Simulation summary

Within r²SCAN, the Y<sub>Mg</sub> defect in rocksaline MgMoN<sub>2</sub> (1 of 8 replaced) is found to have a length of lattice vector a of 2.947 Å, a lattice parameter c of 10.60 Å, a ⟨d⟩ from the doped site to its 6 NNs of 2.259 Å and a relative change in volume per atom of 3.352 %.